First-principles data

formula, space group, system, method, remark, result
(0001) surface of β-Si3N4 bearing 6.0 F and 6.0 NH per nm², -, "one impact of a neutral 25 eV Ar atom, 0° incidence, line of flight 0.15 Å from H located 0.7 Å above the top and 0.52 Å from N located 0.2 Å under the top, surface temperature 0 K, at the frame of greatest force on the projectile", r2SCAN molecular dynamics, "the slab is thin for this impact; one trajectory, not a mean", projectile depth coordinate measured from the host's highest atom (positive into the solid) -1.06 angstrom
short-circuited ZrN(111)/Zn0.67Mg0.33O(0001)/ZrN(111) capacitor with a wurtzite film and N-terminated electrodes, -, "ferroelectric: 8 cation layers, single domain, ordering: zigzag minority-cation chains, electrodes: rock-salt ZrN strained to the ferroelectric, interfaces: abrupt", r2SCAN+rVV10, "this method missed its lab check; an electrode reconstructed; a band edge is near the Fermi level in r2SCAN+rVV10, so carriers may spill into the film; includes any change in the interface's bonding", n-type Schottky barrier for P away from the electrode relative to P toward it 0.63 eV; effective electrode screening length (λ_eff) 0.035 angstrom
alpha-alumina, -, "Tc substituting for Al (TcAl), charge -1, spin 1/2, about C3 symmetry, nucleus: Tc with 6 O at 2.07 to 2.10 Å, part of the defect and with the most spin", PBEsol on HSE06 geometries, "transition-metal guests' couplings missed their lab check; the orbital term is left out, and may be large", isotropic ⁹⁹Tc hyperfine coupling a -216 MHz; ⁹⁹Tc dipolar hyperfine constant b (A∥ = a + 2b) 124 MHz
monoclinic hafnium oxide, No. 14, "complex formed by Ba substituting for Hf and Ta substituting for Hf (BaHf–TaHf), charge -2, spin 1/2, about C1 symmetry, nucleus: Hf with 7 O at 2.04 to 2.23 Å, 3.38 Å from the atom with the most spin", PBEsol on HSE06 geometries, -, spin-up minus spin-down electron count in the atom's Voronoi cell 0.011 electrons
elementary step CHCHCO* + * → CHCHC* + O* on Ir(100), -, -, harmonic transition-state theory on optB88-vdW//rev-vdW-DF2, the same calculation in rev-vdW-DF2 missed its lab check on barriers, "log10 k_fwd (s⁻¹) at 200 °C 3.1; log10 k_fwd (s⁻¹) at 300 °C 4.6; log10 k_fwd (s⁻¹) at 400 °C 5.7; log10 of the site-normalized backward rate constant in s⁻¹ at unit coverages, 300 °C 6.0"
2H-WSe2 (P63/mmc) with Hf on 4.17% of the W sites (6.7×10²⁰ cm⁻³), -, "bulk layered crystal, periodic array of neutral dopants, at the undoped r2SCAN+rVV10 lattice, site symmetry -6m2", r2SCAN+rVV10, not checked against measurements, average Hf nearest-neighbor distance 2.611 angstrom; magnitude of the Hf off-centring from the lattice site 0.00 angstrom; mean undoped-host bond length at the substitution site 2.533 angstrom
wurtzite cadmium selenide, No. 186, Ti substituting for Cd (TiCd), DD-RSH-CAM, "unreliable, as a larger cell changes the relaxation energy greatly; this method missed its lab check on levels", "relaxation energy E_rel (hole capture, initial charge 0) 0.42 eV"
aluminum arsenide (AlAs), -, "complex formed by O substituting for As and O substituting for As (OAs–OAs), charge +2, C2v symmetry, local vibrational mode: the 2nd highest of 10 found about its light atoms, shared by the defect's O and O", r2SCAN meta-GGA, further local modes may be missing, proportion of the vibrational mode's kinetic energy carried by the other atom of the defect's O pair 0.34; kinetic energy distribution (KED) fraction for one of the two O atoms in the defect 0.33; fractional contribution to the kinetic energy of the mode from one aluminum atom located 1.90 Å from the defect oxygen 0.23; kinetic energy distribution (KED) fraction for the more strongly contributing of 2 Al atoms located 1.94 Å from the defect O 0.02; fractional contribution to the mode's kinetic energy from the smaller contributor of 2 aluminum atoms 1.94 Å from the defect's oxygen 0.02; vibration angle from a ⟨111⟩ direction for the other defect O atom 15 °
amorphous In-Ga oxide (In:Ga = 1:1), -, "O atom (bonded to 3 In and 1 Ga; to 2 In and 1 Ga without the defect; 2.97 Å from the defect) at interstitial H (charge -1; as a hydroxyl; nearest metals Ga at 2.6 Å, In at 2.7 Å, In at 2.9 Å, In at 2.9 Å and Ga at 2.9 Å)", HSE06 on r2SCAN geometries, "such values missed their lab check; a learned potential made the glass; metals trap two of the electrons, and in HSE06 such forms are almost never as stable as charge +1", ¹⁷O quadrupolar coupling constant C_Q 2.35 MHz
"In-Ga-Zn oxide (amorphous, 2:1:1 metal atomic ratio)", -, "random O atom, free of defects", LAK with a full core hole on r2SCAN geometries, such values missed their lab check; a learned potential made the glass, "centroid of the O K-edge X-ray absorption spectrum between 528 and 548 eV, broadened by 1 eV, aligned to the experimental peak of ZnO and averaged over the 8 sites where O is coordinated by 2 In, 1 Ga and 1 Zn 538.53 eV; normalized first moment of the O K-edge absorption spectrum over 528–548 eV (1 eV broadening, calibrated to the measured ZnO peak, 6-site average for O bound to 3 In) 538.18 eV; E_centroid (O K-edge XAS, 528–548 eV, 1 eV broadening, calibrated to expt. ZnO peak, avg. of the 7 sites bonded to 3 In + 1 Ga) 538.38 eV; E_centroid (O K-edge XAS, 528–548 eV, 1 eV broadening, calibrated to expt. ZnO peak, avg. of the 7 sites bonded to 3 In + 1 Zn) 538.23 eV; normalized first moment of the O K-edge absorption spectrum over 528–548 eV (1 eV broadening, calibrated to the measured ZnO peak, 7-site average for O bound to 4 In) 538.22 eV; E_centroid (O K-edge XAS, 528–548 eV, 1 eV broadening, calibrated to expt. ZnO peak, avg. of the 6 sites bonded to 1 In + 2 Ga) 538.56 eV"
F on O's site in amorphous In-Ga oxide (In:Ga = 1:5), -, "at an O site originally bonded to Ga at 1.85 Å, Ga at 1.85 Å, Ga at 1.89 Å", DD-PBE0, "a learned potential made the glass; not checked against measurements; one site in one model; one of its charges may have a lower form; the ion has left its site, so it's more like an interstitial near a neutral vacancy; includes a lasting rearrangement of the glass", (+/-) CTL below the CBM 0.07 eV
the gas-phase dissociative electron attachment e⁻ + Ni(allyl)(hfac) → Ni(hfac)⁻ + allyl, -, hfac: hexafluoroacetylacetonato, PBE0-D3(BJ)//ωB97X-D3(BJ), not checked against measurements; the double hybrid and the other functionals disagree; a ground state's spin is unsure, reaction threshold energy from thermochemistry at 0 K 0.89 eV
CH3 on Si-terminated tetragonal WSi2(112) with 4.0 N(CH3)2 nm⁻² preadsorbed, -, surface cell area 1.24 nm², rev-vdW-DF2, -, minimum adsorbate–surface C–Si distance 1.91 angstrom; carbon–hydrogen bond length in the adsorbate 1.10 angstrom
"2L WSSe (SeWS–SWSe, AbA BcB stacking)", -, "biaxial strain of +4%, stacking sequence read from the bottom up, capital letters denote anions", r2SCAN+rVV10, not checked against measurements, Δne transferred from the lower to the upper layer 2.42 ×10¹² cm⁻²
CuCl surface with (110) orientation, -, "reaction Cu(N2H4)* + Cl* → Cu vacancy + CuCl(N2H4)(g) at a top Cu atom (originally bonded to 3 Cl), 1.60 nm² surface cell", RPBE//r2SCAN+rVV10, "not checked against measurements; the whole slab distorted, so it may not be the real surface", etch product desorption energy 0.45 eV
"substrate-free Hf0.5Zr0.5O2 film 6 cation layers thick, cut parallel to the (111) plane of the monoclinic P21/c crystal", -, "Hf and Zr in alternate planes, bare, doped with 1 Ge for Hf per 49 Å² cell, dopants in the middle layers", r2SCAN+rVV10, not checked against measurements, Ge dopant formation energy with rutile GeO2 as source and monoclinic HfO2 as sink 1.132 eV per Ge; unsigned change in vacuum-level step relative to the undoped film 0.21 eV